PdNiAgSn (I-4m2)
functional: DFT-PBEsol
density: 10.61 g/cm³
mean distance to the nearest neighbour: 2.711 Å
lattice constant a: 4.365 Å
lattice constant c: 6.434 Å
mean distance from the Ag site to its 12 nearest neighbours: 2.836 Å

Mn2Bi (P4/nmm)
functional: DFT-PBEsol
remark: not the ground state
density: 10.51 g/cm³
mean distance to the nearest neighbour: 2.633 Å
lattice constant a: 3.953 Å
lattice constant c: 6.451 Å
mean distance from the Bi site to its 9 nearest neighbours: 2.806 Å

Ru$_2$Si$_3$ (diruthenium trisilicide) (I4/mmm)
functional: DFT-r2SCAN
density: 7.377 g/cm³
mean distance to the nearest neighbour: 2.507 Å
lattice constant a: 3.115 Å
lattice constant c: 13.29 Å
mean distance from the Si site to its 14 nearest neighbours: 2.735 Å
measured: Ru2Si3 (Pbcn): density = 6.96 g/cm³ (300 K)

Ir$_2$RhNb (P4/mmm)
functional: DFT-r2SCAN
density: 16.39 g/cm³
mean distance to the nearest neighbour: 2.747 Å
lattice constant a: 3.896 Å
lattice constant c: 3.874 Å
mean distance from the Ir site to its 12 nearest neighbours: 2.749 Å